## C₂₆H₂₀Mn₂N₄O₁₂P₂ (#2)
r²SCAN+rVV10 results
number of electrons in occupied 2p states per N atom: 3.3
barycentre of the filled part of the N 2p band referenced to the valence band edge E_v: -5.33 eV
number of electrons in occupied 1s states per H atom: 0.6
barycentre of the filled part of the H 1s band referenced to the valence band edge E_v: -7.20 eV
number of electrons in occupied 3d states per Mn atom: 5.2
barycentre of the filled part of the Mn 3d band referenced to the valence band edge E_v: -1.74 eV

## NbRh₃ (#194)
r²SCAN results
Nb 4d projected DOS at the Fermi level (states/eV per Nb atom): 0.33
Rh 4d projected DOS at the Fermi level (states/eV per Rh atom): 0.61

## CaYPtZn (#38)
r²SCAN results
calculated band-gap energy: 0.0 eV

## Pb₂WF₈ (#2)
r²SCAN+U+rVV10 results
number of electrons in occupied 6s states per Pb atom: 1.9
barycentre of the filled part of the Pb 6s band referenced to the valence band edge E_v: -5.93 eV
number of electrons in occupied 6p states per Pb atom: 0.7
barycentre of the filled part of the Pb 6p band referenced to the valence band edge E_v: -4.90 eV
number of electrons in occupied 5d states per W atom: 3.3
barycentre of the filled part of the W 5d band referenced to the valence band edge E_v: -3.85 eV